Within r²SCAN+SOC, cubic Nb12CuPb3 (Fm-3) (remark: doubtful: it includes the strain energy of another functional's geometry) is found to have an energy of mixing from Nb3Cu and Nb3Pb in the Pm-3n structure of 33.68 meV/atom.